DFT results

compound	symmetry	theory	result
Hf<sub>3</sub>TiTa<sub>4</sub>Si<sub>4</sub>	Amm2	r2SCAN meta-GGA	mean distance from Hf to its 5 nearest neighbours 2.749 Å
In2HfSiO7	Cm	r2SCAN meta-GGA	mean distance from Hf to its 5 nearest neighbours 2.008 Å; mean distance from Si to its 5 nearest neighbours 1.890 Å